When ordered Ge$_{0.5}$Si$_{0.5}$O$_2$ [#8] (Cm order with 50% unlike pairs) is calculated with MACE-MPA-0 (machine-learned potential), the total energy with respect to the Cm configuration with 75% unlike-atom pairs is -0.447 meV/atom.